Simulation summary

one Cs atom on free-standing monolayer 1H-MoS2 with a vacancy of one Mo and three of its S neighbours (cut from the upper face)
functional: rev-vdW-DF2 on r²SCAN+rVV10 geometries
remark: not checked against measurements
top-to-bottom penetration barrier (Eb) from the as-landed adsorbed state: 5.08 eV
energy barrier for penetration through the sheet from below, measured from the landing site: 5.10 eV

scandium trialuminide(110) surface (space group Pm-3m), L12 structure, 17.3 Å slab, relaxed in the 1×1 cell, cut between atomic planes 1.44 Å apart, with Al and Sc outermost on one side and Al on the other
functional: DFT (r2SCAN)
workfunction (on the side cut with Al and Sc outermost): 3.62 eV
workfunction (on the side cut with Al outermost): 4.10 eV

LaScO3 with the perovskite structure, (001) film at -2% biaxial strain, space group P21/m, pseudocubic axes a ≤ b
functional: DFT (LDA)
remark: the same calculation in PBEsol on the r2SCAN+rVV10 structure missed its lab check
high-frequency dielectric constant along a: 5.17
b-axis optical permittivity: 5.03
optical permittivity ε∞ along c: 5.18

the aqueous cleavage of the Si-O bond of Si(CH3)3-OSiH3 (a cluster model of a low-k organosilicate) by F⁻ with NH4⁺, 3 further explicit waters, etchant at 1 mol/L, its parts already together, associative path
functional: LC-ωPBE-D3(BJ)/SMD//B3LYP-D4
remark: this method missed its lab check
Gibbs energy of activation at 25 °C taken as the largest increase from the reactants or any preceding minimum: 87.9 kJ mol⁻¹
log10 k (Eyring, per bond, k in s⁻¹, 25 °C, 1 M preassociated etchant): -2.6